We ran r2SCAN meta-GGA on interstitial molybdenum (Mo_i) in wurtzite GaN (net spin 0 μB at charge +4 and 1 μB at charge +3, in a metastable form at charge +3) (remark: a lower electronic state was found; this method missed its lab check) and found that its trap level Et − Ev (4+/3+) is 0.50 eV and its trap depth Ec − Et (4+/3+) is 1.87 eV. We ran DD-RSH-CAM on interstitial Si in β-Ga2O3 (C2/m) (remark: a lower state may be missing; the host's gap may be too wide; this method missed its lab check) and found that its trap level Et − Ev (4+/2+) is 4.61 eV, its trap depth Ec − Et (4+/2+) is 1.13 eV, its trap level Et − Ev (2+/0) is 5.60 eV and its trap depth Ec − Et (2+/0) is 0.14 eV. We ran HSE06 on r²SCAN geometries on an extra Ru atom in amorphous SiBCN with 8% H (mean over cells' lowest sites) (remark: not checked against measurements; the glass is a bond-switching model; the guest binds to a flaw of the glass in some cells; charge or spin leaves the guest in some cells) and found that its trap level Et − Ev (3+/2+) is 0.33 eV, its trap level Et − Ev (2+/+) is 0.91 eV and its trap level Et − Ev (+/0) is 1.19 eV. We ran r²SCAN with HSE06 band edges on substitutional copper (CuSi) in diamond cubic Si (Fd-3m) (remark: less sure for a partly filled d or f shell; this method missed its lab check) and found that its trap level Et − Ev (0/-) is 0.35 eV and its trap depth Ec − Et (0/-) is 0.79 eV. Measurements on Si (Fd-3m) find a defect level above the valence band of 0.53 eV (for Cu, acceptor) and a defect level above the valence band of 0.4 eV (for Cu, acceptor). When Mg on Al's site in CuAu-ordered GaAlAs2 (P-4m2) (an ordered alloy) is calculated with DD-RSH-CAM + a hydrogenic model with r²SCAN's band mass (remark: this method missed its lab check), the trap level Et − Ev (0/-) is 0.04 eV and the trap depth Ec − Et (0/-) is 1.99 eV. We ran rev-vdW-DF2 on monolayer 1T-HfSe2 (free-standing) containing O2_Se (remark: the same atoms are lower as another defect; such values missed their lab check) and found that its trap level Et − Ev (0/2-) is 0.34 eV, its trap depth Ec − Et (0/2-) is 0.22 eV and its ε(0/-2) vs. vacuum is -5.35 eV. When fluorine incorporated on the oxygen sublattice (FO) in hexagonal La2O3 (P-3m1) (in its lowest form at each charge) is calculated with r2SCAN meta-GGA (remark: its two charges lie on unlike sites or axes; one charge would lose its carrier to a band; not checked against measurements), the trap level Et − Ev (+/-) is 4.23 eV, the pressure dependence of the (+1/-1) level above EV, d(ET − EV)/dP is 10 meV/GPa and the pressure derivative of the (+1/-1) level depth below the conduction-band minimum is -8 meV/GPa. When gold incorporated on the silicon sublattice (AuSi) in α-Si3N4 (on the 6c site with 4 N neighbours at a mean 1.74 Å) is calculated with G0W0 from r²SCAN + r²SCAN relaxation energies (remark: spin-orbit coupling matters here, and is left out; less sure for a partly filled d or f shell; the host's gap may be too narrow; not converged with the cell's size; not checked against measurements), the trap level Et − Ev (+/0) is 0.94 eV.